Simulation summary

| compound | symmetry | system | functional | remark | result |
|---|---|---|---|---|---|
| MeOH adsorbed on hydroxylated wurtzite ZnO(10-10), with 3.0 terminal OH, 3.0 bridging OH and 3.0 H2O per nm² | - | non-dissociative adsorption, θ = 0.75 nm⁻² | r²SCAN+rVV10 | - | shortest O-H···O hydrogen bond length, from the adsorbate's H to the acceptor 1.58 Å; maximum change in O–H bond length upon adsorption 0.050 Å; maximum change in C–O bond length upon adsorption 0.007 Å; maximum change in C–H bond length upon adsorption -0.003 Å |
| methylated amorphous SiO2 as a model for SiOCH, with 2.8 Si–CH3 nm⁻² and 1.4 OH nm⁻² | - | reaction O-[C3H9Si]* + HfCl4 → O-HfCl3* + [C3H9Si]Cl at a full inhibitor layer of (dimethylamino)trimethylsilane (bound by SiMe3(NMe2) + H* → SiC3H9* + C2H7N; 0.7 per nm²), in-plane cell area 1.45 nm², pressure of the gas 10 Pa | transition-state theory on ωB97M-V//r²SCAN+rVV10 | not checked against measurements; one patch of a glass that a learned potential made; the slab may have a lower form; with estimated vibrations | log10 of the net rate per site in s⁻¹ at 150 °C, for this reaction in the absence of competing ones -9.1; log10 of the net rate per site in s⁻¹ at 250 °C, for this reaction in the absence of competing ones -7.3; log10 of the net rate per site in s⁻¹ at 350 °C, for this reaction in the absence of competing ones -6.1 |
| Sb in place of one Pt atom in the top plane of the Pt(111) surface | - | - | RPBE on rescaled rev-vdW-DF2 geometries | the same calculation in rev-vdW-DF2 missed its lab check on pure metals | substitution energy E_sub with SbH3 gas minus 3/2 H2 as the Sb reservoir and solid Pt as the Pt reservoir -2.63 eV; segregation energy ΔE_seg referenced to a like site 4.6 Å beneath the surface (negative values favour this site) -1.00 eV |
| gas-phase reaction between TaI5 and SiF2 yielding the insertion product Ta(SiF2I)I4 | - | - | ωB97X-D3(BJ) | - | d(Ta-I) for the reacting bond of reactant 1 2.61 Å; Mayer bond order of the first reactant's reacting tantalum–iodine bond 1.26; Hirshfeld charge q_Ta in reactant 1 0.34 e |
| the gas-phase reaction ZrCp(NEt2)3 → ZrCp(NEt2)2 + NEt2 | - | - | ωB97M(2)//PBE0-D3(BJ) | not checked against measurements | BDE at 298 K 346.0 kJ mol⁻¹ |
| the gas-phase reaction Al(iPr-amd)I2 → AlI2 + iPr-amd | - | iPr-amd: N,N'-diisopropylacetamidinate | r²SCAN+rVV10//PBE0-D3(BJ) | not checked against measurements | Δ_rH(298 K) 486.4 kJ mol⁻¹ |
| gaseous Si(OH)(OtBu)2⁻ | - | singlet, anion of: bis(tert-butoxo)(hydroxo)silicon | ωB97X-D3(BJ) | - | net Hirshfeld charge on the Si atom 0.04 e; Hirshfeld (stockholder) charge of coordinated OH -0.27 e; least positive Hirshfeld charge on one tert-butoxo ligand -0.39 e; most positive Hirshfeld charge on one tert-butoxo ligand -0.38 e |
| interstitial O in non-crystalline Ga-Zn oxide of metal ratio Ga:Zn = 1:2 | - | at a site where it rests at charge 0 as a peroxide ion, with O bonded to Zn at 1.97 Å, Ga at 2.21 Å, Zn at 2.24 Å, and O bonded to Zn at 1.93 Å, Zn at 2.00 Å | DD-PBE0 | a learned potential made the glass; not checked against measurements, and a related check on crystals missed; a single hole may be bound too weakly; one site in one model | (0/-1) defect level below the bottom of the conduction band 1.26 eV; (0/-1) defect level above the top of the valence band 2.72 eV |
| a-Al2O3 (7.2 F/nm²) | - | C atom (in CH3; bonded to 3 H, and to Al of the surface) of reacted GaMe3 (split into C2H6Ga (on F) and CH3 (on Al)), areal coverage of 0.90 per square nanometer | PBEsol ΔSCF on r²SCAN+rVV10 geometries | not checked against measurements; one small patch, and a learned potential made the glass; the surface is metastable, as it has a lower form; other products may be lower | C 1s core-electron binding energy shift (ΔCEBE) from C attached to 3 H and one Ga in gaseous Me3Ga 0.19 eV |
| wurtzite aluminum nitride | - | C dopant on an Al site, charge -1, Cs symmetry, atom: the defect's C, with 3 N and 2 Al as neighbours | r²SCAN | - | highest local vibrational mode (LVM) frequency with only this atom allowed to move 711 cm-1; Einstein wavenumber along the intermediate principal axis (all other atoms fixed) 641 cm-1; lowest vibrational wavenumber from the single-atom partial Hessian (all other atoms frozen) 594 cm-1 |
| diamond cubic silicon | - | C interstitial, charge +1, spin 1/2, about C2v symmetry, nucleus: Si with 4 Si at 2.34 to 2.36 Å, 5.32 Å from the atom with the most spin, mean of 4 alike | HSE06 | - | spin density integrated over the atom's Voronoi cell 0.011 electrons; N_s↑ − N_s↓ in the atom's PAW sphere 0.001 electrons; integrated p spin density inside the atomic PAW sphere 0.004 electrons |
| ruthenium | P63/mmc, No. 194 | P diffusing interstitially, rate-limiting transition state for 3D diffusion, P adjacent to 4 Ru | r²SCAN | - | lower vibrational energy ħω of P perpendicular to the migration path (host atoms fixed) 65 meV; ħω of P (stiffer of two modes perpendicular to the path, fixed host) 75 meV |